Calculated properties

According to PBEsol on HSE06 geometries, the K(i)-Ga(Si) associate in α-quartz SiO2 (space group P3221, no. 154) (charge +1, spin 1/2, about C1 symmetry, nucleus: O with 2 Si at 1.60 to 1.63 Å, 2.52 Å from the atom with the most spin) (remark: HSE06, which gave the structure, may spread the hole too far) has an isotropic part of the ¹⁷O hyperfine tensor of -11.2 MHz, an axial component of the ¹⁷O hyperfine tensor, (A∥ − A_iso)/2 of -16.2 MHz, a ¹⁷O quadrupolar coupling constant C_Q of -4.25 MHz and an atomic spin population (Voronoi partitioning) of 0.098 electrons.

At the r2SCAN with HSE06 band edges level, the point defect La(In) in cubic Al3InP4 (space group P-43m, no. 215) (an ordered alloy, with the pure elements as reservoirs) (remark: not checked against measurements) shows a defect formation energy with E_F halfway between the VBM and CBM of -0.23 eV and an energetically most favorable charge state, Fermi level halfway between VBM and CBM of 0.00 e.

At the r2SCAN meta-GGA level, α-Ga2O3 in space group R-3c with In on 1.56% of its Ga sites, N(In) = 6.5×10²⁰ cm⁻³ (periodic array of neutral dopants, at the undoped r2SCAN lattice, no spin-orbit coupling) (remark: not checked against measurements) shows a calculated energy gap of the pure host crystal of 3.513 eV and a calculated E_g between filled and empty bands (doped supercell, sampled k-points) of 3.509 eV.

According to PBEsol on r2SCAN geometries, W_i in amorphous Si3N4 (charge +2, Fermi level at mid-gap, mean over cells' lowest sites) (remark: not checked against measurements; a learned potential made the glass; the guest binds to a flaw of the glass in some cells; the glass settled further in some cells) has a solution energy relative to bulk W of 3.59 eV and a dissolution energy with respect to a free W atom of -5.55 eV.

According to ωB97M-V/SMD//B3LYP-D4 with no outer waters, the uncharged aqueous species [Hf(C7H3NO4)(OH)2(H2O)2] (pentagonal bipyramidal, singlet, ligand bound by 2 carboxyl O and 1 ring N; ligand, in any protonation state: dipicolinate) has a smallest Wiberg index between hafnium and a coordinated carboxyl oxygen of 0.42, a maximum Hf–O(carboxyl) Wiberg bond index (WBI) of 0.47, a Hf–N(ring) WBI of 0.36, a smallest Wiberg bond order among the Hf–OH bonds of 0.79, a Hf–OH Wiberg bond order (highest value) of 0.90 and a min. Hf–O(aqua) Wiberg bond order (WBO) of 0.32.

At the optB88-vdW on rev-vdW-DF2 geometries level, an ordered monolayer of the alcohol C10H5F17O (R-OH → RO* + H*, R = 1H,1H,2H,2H-perfluorodecyl, H* on a surface anion) on clean monoclinic ZrO2(001) (remark: this kind of calculation missed its lab check; at one density or more, the reference surface relaxed to a lower form) shows an energetically most favorable coverage on a per-molecule basis (out of 1.86, 2.48 and 3.73) of 1.86 molecules/nm².

At the r2SCAN+rVV10 level, an α-In2Se3-type monolayer of Ga2O3 (uniform polarization reversal at fixed lattice, starting with the fourfold metal below and sixfold above, s is the path length over all atoms) (remark: not checked against measurements) shows a middle-anion height above the mean metal plane at s = 0.26 Å of 0.24 Å, a middle-anion height above the mean metal plane at s = 0.52 Å of 0.22 Å, a middle-anion height above the mean metal plane at s = 0.79 Å of 0.19 Å, a middle-anion height above the mean metal plane at s = 1.06 Å of 0.14 Å, a middle-anion height above the mean metal plane at s = 1.32 Å of 0.10 Å and a middle-anion height above the mean metal plane at s = 1.62 Å of 0.04 Å.

According to optB88-vdW//rev-vdW-DF2, the reaction AlCpCl2* → AlCl2* + (Cp)* on Al/Cu-terminated θ-CuAl2(101) (remark: the same calculation in rev-vdW-DF2 missed its lab check) has an activation energy (E_a) relative to the adsorbed reactant state of 0.59 eV and an E_TS relative to the gas-phase reactant of -1.15 eV.

At the level of a mean-field microkinetic model on optB88-vdW//rev-vdW-DF2 (worse than guessing on published processes), thermal ALD of Ir on Ir(211) from Ir(EtCp)(cod), then NH3 (doses: 10 Pa for 2 s then 100 Pa for 10 s, with 5 s purges, cod: 1,5-cyclooctadiene) (remark: this model missed its lab check; every site acts as a step edge in the model; the precursor already loosens a ligand as it lands; the model has no sink for the precursor's carbon, so any that stays limits growth; no growth of Ir, with solid C favoured; that may be false, as this functional puts deposition too far uphill) shows a net GPC (Ir, 100 °C) of 0.00 atoms/nm², a net GPC (Ir, 200 °C) of 0.00 atoms/nm² and a net GPC (Ir, 300 °C) of 0.00 atoms/nm².

At the G0W0@ωB97X-D3(BJ)//ωB97X-D3(BJ) level, gaseous PH2(OH) (name: hydroxyphosphine) shows a binding energy of occupied level 1 counted down from the HOMO, degenerate levels counted once of 10.1 eV, a binding energy of occupied level 2 counted down from the HOMO, degenerate levels counted once of 11.9 eV, a binding energy of occupied level 3 counted down from the HOMO, degenerate levels counted once of 14.8 eV, a binding energy of occupied level 4 counted down from the HOMO, degenerate levels counted once of 14.8 eV and a binding energy of occupied level 5 counted down from the HOMO, degenerate levels counted once of 16.9 eV.

At the rev-vdW-DF2 level, CH3CH2I(a) → CH3CHI(a) + H(a) on the Co(0001) facet (remark: this method missed its lab check; the path may rise further; only an estimate, as no saddle converged; a reactant or product has no intact minimum; further bonds break past the saddle) shows an activation energy (E_a) relative to the adsorbed reactant state of 0.01 eV and an E_TS relative to the gas-phase reactant of -1.05 eV.

According to PBEsol ΔSCF on r2SCAN geometries, F on C's site next to Ti on Si's site in 4H-SiC (space group P63mc) (4H polytype, charge +1, on the C site with 4 Si at 1.88 to 1.90 Å and the Si site with 4 C at 1.88 to 1.89 Å, atom: Ti with 3 C at 1.98 to 2.20 Å and 1 F at 2.14 Å, part of the defect) (remark: such values missed their lab check, which had only other elements) has a ΔE_B(Ti 2p) relative to Ti_Si (q = 0) of 0.24 eV.